DFT results

## SrCaTi2SnO8 (#8)
MACE-MPA-0 (machine-learned potential) results
highest Gamma-point phonon wavenumber of the calculated cell: 635.1 cm⁻¹

## ScSe2 (C2/m)
PET-OMat-S (machine-learned potential) results
highest Gamma-point phonon wavenumber of the calculated cell: 250.9 cm⁻¹

## CuAlSeTe (I212121)
r2SCAN meta-GGA results
highest Gamma-point phonon wavenumber of the calculated cell: 339.4 cm⁻¹

## BaSrCaWO6 (#8)
r2SCAN meta-GGA results
highest Gamma-point phonon wavenumber of the calculated cell: 824.6 cm⁻¹

## KCl3 (#166)
DFT-LDA results
highest Gamma-point phonon wavenumber of the calculated cell: 284.0 cm⁻¹

## BaAsO3 (#225)
DFT (PBEsol) results
highest Gamma-point phonon wavenumber of the calculated cell: 556.1 cm⁻¹

## Cd2As2O7 (#15)
r2SCAN meta-GGA results
highest Gamma-point phonon wavenumber of the calculated cell: 948.8 cm⁻¹

## ordered Mo0.25W0.75O3 (#6)
r2SCAN meta-GGA results
highest Gamma-point phonon wavenumber of the calculated cell: 1051 cm⁻¹

## CaZnMo2O8 (I-4)
MACE-MPA-0 (machine-learned potential) results
highest Gamma-point phonon wavenumber of the calculated cell: 835.1 cm⁻¹

## K4H4Te3S (#1)
PET-MAD-S 1.6+D3(BJ) (machine-learned potential) results
highest Gamma-point phonon wavenumber of the calculated cell: 4295 cm⁻¹

## Ga2AlAsSeS2 (#8)
PET-OMAD-S (machine-learned potential) results
highest Gamma-point phonon wavenumber of the calculated cell: 423.3 cm⁻¹
mixing energy relative to Ga2AlAsSe3 and Ga2AlAsS3 in the Cm structure: 9.322 meV per atom

## ordered Rb0.5Cs0.5AgTe (#12)
PET-OMAD-S (machine-learned potential) results
highest Gamma-point phonon wavenumber of the calculated cell: 147.6 cm⁻¹